| Compound | Case | Functional | Remark | Adsorption energy (negative if bound) [eV] |
|---|---|---|---|---|
| NMe3 adsorbed on α-quartz SiO2(0001) with 9.7 geminal silanols per nm² | coverage 0.70 per nm², intact | rev-vdW-DF2//r2SCAN+rVV10 | the same calculation in r2SCAN+rVV10 missed its lab check | -0.74 |
| GaMe3 adsorbed on Si(100)-(2×1), with one F on each dimer atom | coverage 0.85 per nm², intact | ωB97M-V//r2SCAN+rVV10 | not checked against measurements; at best metastable, as a reacted form is lower in r2SCAN+rVV10 | -0.52 |